Calculated properties

Compound & Symmetry & System & Theory & Remark & ΔE$_{sub}$ [eV] \\
\hline
Au$_{3}$Ag$_{3}$Sn$_{2}$ intermetallic & Amm2, #38 & Ni dopant on an Au site (NiAu) (site 2 of 2), 1 in 12 & DFT-r2SCAN & doubtful: it includes the strain energy of another functional's geometry & 0.39 \\
ordered Sn$_{0.0625}$Ge$_{0.8125}$Si$_{0.125}$ & P3m1, #156 & Bi dopant on a Ge site (BiGe) (site 8 of 13), 1 in 39 & DFT-PBE & doubtful & 1.20 \\
SrHg intermetallic & Pm$\bar{3}$m, #221 & Ga dopant on a Hg site (GaHg), 1 in 16 & DFT-r2SCAN & - & 0.33 \\
WCrAl$_{10}$ intermetallic & P312, #149 & Ge dopant on an Al site (GeAl) (site 2 of 5), 1 in 30 & rev-vdW-DF2 & doubtful: it includes the strain energy of another functional's geometry & 0.74 \\
4H-Ge & P6$_{3}$/mmc, #194 & substitutional P (PGe) (site 1 of 2), 1 in 32 & PET-MAD-S 1.6 (machine-learned potential) & - & 0.46 \\
ordered ZrSnS$_{2.5}$Se$_{1.5}$ & Cm, #8 & Cl dopant on a S site (ClS) (site 2 of 3), 1 in 10 & SevenNet-0 (machine-learned potential) & - & -0.82 \\
RhCuAl$_{4}$ intermetallic & I422, #97 & Zn dopant on an Al site (ZnAl), 1 in 16 & vdW-DF2 & doubtful: it includes the strain energy of another functional's geometry & 0.36 \\
SbAs$_{7}$ & Pm, #6 & Si dopant on an As site (SiAs) (site 7 of 7), 1 in 28 & DFT (LDA) & doubtful: it includes the strain energy of another functional's geometry & 0.22 \\
aluminum niobium oxide AlNbO$_{4}$ & Cmmm, #65 & F dopant on an O site (FO) (next to 1 Al and 2 Nb), 1 in 16 & SevenNet-0 (machine-learned potential) & - & -0.61 \\
Ti$_{8}$CN$_{3}$ & Cmmm, #65 & S dopant on a N site (SN) (site 2 of 2), 1 in 6 & MACE-MPA-0 (machine-learned potential) & - & 1.88 \\
ordered In$_{0.5}$GaAl$_{0.5}$O$_{3}$ & R3, #146 & Si dopant on a Ga site (SiGa) (site 2 of 2), 1 in 8 & SevenNet-0 (machine-learned potential) & - & -1.67 \\
ordered Zr$_{0.5}$Ti$_{0.5}$Si$_{2}$ & Amm2, #38 & Mo dopant on a Ti site (MoTi), 1 in 5 & PET-MAD-S 1.6 (machine-learned potential) & - & 1.07 \\